Calculated properties

- Ge2Ni2PtRh (P4mm): r2SCAN bulk modulus 208 GPa